Simulation summary

reaction of NbBr5 with H2O2 to form Nb(OOH)Br4 and HBr in the gas phase by ωB97X-D3(BJ) → Nb–Br bond distance (reacting bond, first reactant) 2.45 angstrom, first-reactant Mayer bond order for the Nb–Br bond that undergoes reaction 1.16, q_Hirshfeld(Nb) in the first reactant 0.61 e, separation between the H and O atoms of the second reactant's reacting bond 0.97 angstrom, Mayer bond order (MBO) of the reactive H–O bond in the second reactant 0.98